crystal, symmetry, system, functional, remark, electron affinity χ [eV], experiment
LaO3Y(001) slab, C2/m, film thickness 17.2 Å, r2SCAN meta-GGA, -, 1.19, -
LiCoF4, P21/c, "(010) surface, 4.8 Å film", HSE06 hybrid DFT, not the ground state, 6.19, -
Ge2S5Sc2, -, ultrathin sheet, LAK, -, 4.77, -
AlSc2N3, Immm, "(001) surface, 18.5 Å film", AM05, -, 2.65, -
HfPtS4, -, ultrathin sheet, DFT (PBE), -, 5.19, -
wolframite-type NiO4W(001) slab, -, film thickness 5.0 Å, DFT (PBE), -, 6.33, -
Si-III(001) slab, -, "hydrogen-terminated film, 13.3 Å thick", r2SCAN meta-GGA, -, 4.10, -
rock-salt NSc(001) slab, Fm-3m, film thickness 6.8 Å, DFT (PBE), -, 3.33, -
1T-PtSe2, -, "ultrathin sheet, 1L nanosheet", DFT-LDA, -, 4.55, -
alpha-CdO4S(100) slab, -, film thickness 6.6 Å, DFT (PBE), -, 4.71, -
TlBiTe2, -, "(11-20) film, about 11 Å thick, with Lu for the outermost Bi", DFT (PBE), -, 3.86, -
ordered Hf0.5Zr0.5Se2, -, ultrathin sheet, HSE06 hybrid DFT, -, 4.93, -
hexagonal Y2O2S, P-3m1, "(11-20) surface, 7.5 Å film", DFT-LDA, -, 2.35, -
PbSe5Sn4(110) slab, I4/mmm, film thickness 9.0 Å, r2SCAN meta-GGA, -, 3.71, -
BiNbO4(010) slab, P2/c, film thickness 11.5 Å, DFT (PBE), -, 4.44, -
Al2O3, -, "(100)-oriented slab, thickness t ≈ 12 Å", LAK, -, 2.03, -
Mo2S3Se, Cm, "sheet, 1 layer", SCAN, doubtful, 4.38, -
Ga2AlSbAs2, Imm2, "(010) surface, 18.8 Å film", DFT (PBE), -, 4.13, -
ordered Ga0.5Al0.5P(11-20) slab, P3m1, film thickness 5.8 Å, DFT (PBE), -, 4.56, -
BrGe2N, Pmn21, "ultrathin sheet, 1L nanosheet", HSE06@PBE, -, 4.05, -
GaP, -, "(110)-oriented slab, ca. 8 Å thick, outermost phosphorus exchanged for arsenic", HSE06 hybrid DFT, -, 3.78, -
ordered Sn0.25Ge0.75(11-20) slab, P3m1, "hydrogen-terminated film, 4.2 Å thick", DFT (PBEsol), -, 2.86, -
ordered Ga0.5Al0.5N, -, "(11-20)-oriented slab, thickness t ≈ 8 Å", RPBE, -, 3.35, -
4H-Ge(0001) slab, P63/mmc, "hydrogen-terminated film, 13.1 Å thick", r²SCAN+D3(BJ), -, 3.97, -
orthorhombic tridymite (SiO2), C2221, "(110) surface, 13.2 Å film", DFT (PBE), -, 4.91, SiO2 (amorphous): electron affinity 0.9 eV (298 K)
ordered In0.6Ga0.4P0.8As0.2(010) slab, Imm2, film thickness 8.1 Å, DFT-LDA, -, 4.14, -
ordered Pb3Sn0.5Ge0.5I8, -, ultrathin sheet, DFT (PBEsol), -, 3.88, -
Zn2SeTe, P3m1, "(11-20) surface, 6.1 Å film", PW91, -, 3.32, -
Sc2SeTe2, -, "neutral selenium monovacancy (V_Se) in a sheet, 35-atom supercell", HSE03, doubtful, 4.33, -
ordered PbZr0.5Ti0.5O3(010) slab, Amm2, film thickness 4.0 Å, DFT-LDA, -, 4.07, -
OSZn2(110) slab, P4/mmm, film thickness 9.5 Å, DFT (PBEsol), -, 4.90, -
BrCl2Na3(11-20) slab, P-6m2, film thickness 6.0 Å, DFT (PBE), -, 2.23, -